Calculated properties

| Compound | Case | Method | Remark | Result |
|---|---|---|---|---|
| Cu(111) (clean surface) | In atom (in C6H15InN; bonded to 2 C, and to 3 Cu of the surface) of reacted (3-dimethylaminopropyl)dimethylindium (split into C6H15InN (on Cu) and CH3 (on Cu)), coverage 1.14 per nm² | PBEsol ΔSCF on r²SCAN+rVV10 geometries | its lab check passed, but had no case like this; its calibration, in a metal, may not carry over; other products may be lower | core-level In 3d5/2 binding energy (from the Fermi level, calibrated to one measured line) 443.73 eV |
| elementary step CH2CH* + * → CH2* + CH* on Ru(0001) | - | rev-vdW-DF2 | this method missed its lab check | activation barrier from the adsorbed reactant 0.96 eV |
| polar Pca2_1 Hf0.5Zr0.5O2(001) slab between the (110) faces of two molybdenum electrodes shorted together | 8 cation planes thick, ordered alloy, bcc Mo strained to fit the film, abrupt single-domain model, polarization counted from cubic fluorite, with 1/2 O added and 1/2 H added for each outermost cation at its top interface | PBEsol with a finer k-mesh on r²SCAN+rVV10 geometries | not checked against measurements | energy difference between the polarities (polarized up minus down) -0.05 J/m² |
| hydroxylated monoclinic HfO2(001) surface (7.6 bridging OH/nm²) | surface O atom (bonded to 4 Hf; 2.8 Å below the surface's top heavy atom; one of 8 alike) | HSE06 ΔSCF on r²SCAN+rVV10 geometries | its lab check passed, but had no case like this | core-level O 1s binding energy (from the vacuum level, calibrated to one measured line) 535.72 eV; core-level O 1s binding-energy shift (relative to the substrate's own line) 0.41 eV |
| clean, stepped (001) surface of silicon (2×1, SB steps, rebonded edge) | reaction GeH2(g) → GeH2* (addition to dangling bonds; the Ge atom bridges the two sites) at the two atoms of the upper terrace's last dimer (bare Si and bare Si), 4.73 nm² cell | HSE06-D3(BJ)//r²SCAN+rVV10 | not checked against measurements; the steps were kept buckled, though a level form with spins is lower in some methods | reaction energy (from the separated reactants to the product, at the best site found) -3.08 eV |
| monoclinic (P21/c) Hf0.5Zr0.5O2 with Y on 6.25% of the cation sites, Gd on 6.25% of the cation sites and compensating vacancies on 3.12% of the O sites | stress-free, one quasi-random Hf14Zr14Y2Gd2O62 cell | r²SCAN+rVV10 | - | mean Bader charge of Y 2.24 e; mean Bader charge of Hf 2.71 e; mean Bader charge of Zr 2.68 e; mean Bader charge of Gd 2.20 e; mean Bader charge of O -1.36 e |
| gas-phase dissociative ionization e⁻ + MoCl5(OMe2) → MoCl4(OMe2) + Cl⁺ + 2 e⁻ | - | ωB97M-V//ωB97X-D3(BJ) | not checked against measurements | thermochemical threshold energy at 0 K 14.57 eV |
| InGaZnO4 in a low-density amorphous state at 5.53 g/cm³ | In atom (bonded to 5 O; 3.89 Å from the defect) at an O vacancy holding one H (charge +1; as H on metal; the missing O was bonded to 1 Ga and 2 Zn; nearest metals Ga at 1.7 Å, Zn at 2.0 Å, Ga at 3.0 Å, Zn at 3.1 Å and Ga at 3.7 Å) | DFT-r2SCAN | such values missed their lab check, which had only other elements; a learned potential made the glass | quadrupole coupling C_Q of ¹¹⁵In 163 MHz; field-gradient asymmetry η 0.53 |
| SiCl4 adsorbed on α-quartz SiO2(10-10) with 7.6 vicinal silanols per nm² | coverage 0.76 per nm², intact | RPA+rSE@PBEsol//r²SCAN+rVV10 | not checked against measurements | adsorption energy (negative if bound) -0.35 eV |
| Si vacancy with added 2 H near the interface of SiO2 on 4H-SiC(11-20) | 2.3 Å into the 4H-SiC from interface 1 | DFT-HSE06 | one site in one model; this method missed its lab check | transition level above valence band of 4H-SiC (-1/-2) 2.33 eV |
| amorphous InGaZnO_x (In/Ga/Zn molar ratio 1/3/2) | O atom (bonded to 1 In and 2 Ga; 2.75 Å from the defect) at an O vacancy holding one H (charge +1; as H on metal; the missing O was bonded to 3 Ga and 1 Zn; nearest metals Ga at 1.8 Å, Ga at 2.2 Å, Ga at 2.3 Å, Zn at 2.3 Å and Ga at 2.9 Å) | DFT-r2SCAN | not checked against measurements; a learned potential made the glass; without the cell's charged background, about 0.2 eV higher per unit of positive charge; with the core hole its sign may differ | initial-state O 1s binding-energy shift (relative to its element's mean in the defect-free film) 0.36 eV; initial-state O 1s binding-energy shift (relative to the same atom without the defect) 0.10 eV |
| *CH3CH2CH2 → *CH3CHCH2 + *H over Ni(111) | - | optB88-vdW//rev-vdW-DF2 | the same calculation in rev-vdW-DF2 missed its lab check | activation barrier from the adsorbed reactant 0.22 eV |